Calculated properties

rev-vdW-DF2 gives SiCH3 adsorbed on Al/Cu-terminated θ-CuAl2(101) (remark: this method missed its lab check) a ΔE_form with CH4, SiH4 and H2 gases as the energy reference of 0.16 eV.
rev-vdW-DF2 gives the band of the Si-O stretch of OH bonded to Si (one mode per cell) at the reacting site after the step O-H* + SiPh(OMe)3 → O-SiPh(OMe)2* + MeOH on a-SiO2 (4.1 OH/nm²) (1.5 nm² surface cell) (remark: such values missed their lab check in r2SCAN+rVV10; one small patch, and a learned potential made the glass; the product may have lower forms) a harmonic wavenumber of 938 cm⁻¹.
r²SCAN predicts that an added Co atom in a-TiSi2O6 (+2 charge state, average over supercells) (remark: a learned potential made the glass) has a Bader charge on the cobalt (Co) atom before migration of 1.39 e, a net magnetic moment (spin) before the hop of 3 μB, a shortest interatomic distance to Co in the initial state of migration of 1.90 Å and an E_strain of the glass (initial state of migration) of 2.62 eV.
BEEF-vdW on rescaled rev-vdW-DF2 geometries gives Nb in place of one Ir atom 3.8 Å below the Ir(100) surface (remark: the same calculation in rev-vdW-DF2 missed its lab check on pure metals; the real surface reconstructs, unlike this one) a substitution energy of Nb for Ir relative to bulk Nb and bulk Ir of -1.72 eV.